{"formula": "orthorhombic intermetallic Pt3Cd", "sg": "Cmmm, #65", "xc": "r2SCAN", "formation energy from the elements [eV/atom]": -0.24}
{"formula": "monoclinic TlCl3 (thallium chloride)", "sg": "C2/c, #15", "xc": "r2SCAN", "V/N [Å3/atom]": 33.2}
{"formula": "cubic LiAg2FeF6 (lithium silver iron fluoride)", "sg": "Fm-3m, #225", "xc": "HSE06", "calculated bandgap [eV]": 4.31}
{"formula": "tetragonal intermetallic UMoIr6", "sg": "P4/mmm, #123", "xc": "r2SCAN", "magnetization M [μB per atom]": 0.15}